First-principles data

Task: estimate the r²SCAN result for a nitrogen interstitial defect (Nᵢ) in HfNbC [Pmn2₁].
Answer: binding energy Eb of one inserted N atom 2.90 eV, ΔV_rel(N_i) -1.3 Å^3 and change in the cell's net magnetic moment due to a single nitrogen interstitial 0.00 Bohr magnetons

Task: estimate the r²SCAN result for interstitial N in ScTaN2 [P63/mmc].
Answer: binding energy Eb of one inserted N atom -3.81 eV, ΔV_rel(N_i) 11.9 Å^3 and change in the cell's net magnetic moment due to a single nitrogen interstitial 0.00 Bohr magnetons

Q: What does r²SCAN give for a nitrogen interstitial defect (Nᵢ) in monoclinic Pt₃Si (remark: with the framework broken)?
A: The binding energy Eb of one inserted N atom is -3.12 eV.

Q: What does r²SCAN give for a nitrogen interstitial defect (Nᵢ) in Ta₃SiC₂ [P6₃/mmc]?
A: The binding energy Eb of one inserted N atom is 1.40 eV, the ΔV_rel(N_i) is 4.6 Å^3 and the change in the cell's net magnetic moment due to a single nitrogen interstitial is 0.00 Bohr magnetons.

Q: What does r²SCAN give for a nitrogen interstitial defect (Nᵢ) in Ca₃Pt₃Ga [Cmcm]?
A: The binding energy Eb of one inserted N atom is 0.01 eV, the ΔV_rel(N_i) is 1.7 Å^3 and the change in the cell's net magnetic moment due to a single nitrogen interstitial is 0.00 Bohr magnetons.

Q: What does r²SCAN give for a nitrogen interstitial defect (Nᵢ) in LaPd₂Pt₃ [P6/mmm]?
A: The binding energy Eb of one inserted N atom is -1.72 eV, the ΔV_rel(N_i) is 5.9 Å^3 and the change in the cell's net magnetic moment due to a single nitrogen interstitial is 0.00 Bohr magnetons.

Task: estimate the r²SCAN result for a nitrogen interstitial defect (Nᵢ) in Y₂Ir₂Si [C2/c] (remark: in a cell of 20 atoms).
Answer: binding energy Eb of one inserted N atom 1.45 eV and ΔV_rel(N_i) 5.2 Å^3

Task: estimate the r²SCAN result for a nitrogen interstitial defect (Nᵢ) in TiVC [I-42d].
Answer: binding energy Eb of one inserted N atom 2.55 eV, ΔV_rel(N_i) 0.2 Å^3 and change in the cell's net magnetic moment due to a single nitrogen interstitial 0.00 Bohr magnetons

Task: estimate the r²SCAN result for a nitrogen interstitial defect (Nᵢ) in Hf₃C₂O [C2/m] (remark: with one O atom pushed out of its site, with the framework broken).
Answer: binding energy Eb of one inserted N atom 1.46 eV

Q: What does r²SCAN give for interstitial N in Ti2Ge3Si [C2221]?
A: The binding energy Eb of one inserted N atom is -0.71 eV, the ΔV_rel(N_i) is 9.2 Å^3 and the change in the cell's net magnetic moment due to a single nitrogen interstitial is 0.00 Bohr magnetons.

Q: What does r²SCAN give for a nitrogen interstitial defect (Nᵢ) in SmPt₄Al₆ [P-6m2] (remark: 4f moments left out)?
A: The binding energy Eb of one inserted N atom is -0.39 eV, the ΔV_rel(N_i) is 7.3 Å^3 and the change in the cell's net magnetic moment due to a single nitrogen interstitial is 0.00 Bohr magnetons.

Task: estimate the r²SCAN result for a nitrogen interstitial defect (Nᵢ) in Fe₅SiB₂ [I4/mcm].
Answer: binding energy Eb of one inserted N atom -2.45 eV, ΔV_rel(N_i) 8.7 Å^3 and change in the cell's net magnetic moment due to a single nitrogen interstitial -0.65 Bohr magnetons

Task: estimate the r²SCAN result for a nitrogen interstitial defect (Nᵢ) in La₃Mg₅ [Cmmm].
Answer: binding energy Eb of one inserted N atom 2.59 eV, ΔV_rel(N_i) -26.4 Å^3 and change in the cell's net magnetic moment due to a single nitrogen interstitial 0.00 Bohr magnetons

Task: estimate the r²SCAN result for interstitial N in Ti6N [P-31m].
Answer: binding energy Eb of one inserted N atom 4.28 eV, ΔV_rel(N_i) 2.9 Å^3 and change in the cell's net magnetic moment due to a single nitrogen interstitial 0.00 Bohr magnetons

Task: estimate the r²SCAN result for a nitrogen interstitial defect (Nᵢ) in NbSiO₄ [I4₁/amd] (remark: may include the filling of a band, with the framework broken).
Answer: binding energy Eb of one inserted N atom -1.82 eV

Q: What does r²SCAN give for a nitrogen interstitial defect (Nᵢ) in CrAl₇ [Fm-3m]?
A: The binding energy Eb of one inserted N atom is 0.71 eV, the ΔV_rel(N_i) is 11.1 Å^3 and the change in the cell's net magnetic moment due to a single nitrogen interstitial is -0.67 Bohr magnetons.